Crystal & Space group & Theory & Result \\
\hline
PtGa$_3$ & Cmcm & r2SCAN & average volume of platinum atoms by Bader partitioning 22.1 Å³; average volume of gallium atoms by Bader partitioning 14.8 Å³ \\
C$_2$H$_2$KN$_9$ & P2$_1$/c & r2SCAN+rVV10 & B/G 2.95; longitudinal wave velocity 3.99 km/s; transverse speed of sound 1.93 km/s; average sound speed v$_{avg}$ 2.17 km/s; Debye temperature θ$_D$ 286 K; glass limit of κ$_{lat}$ 0.86 W/(m·K) \\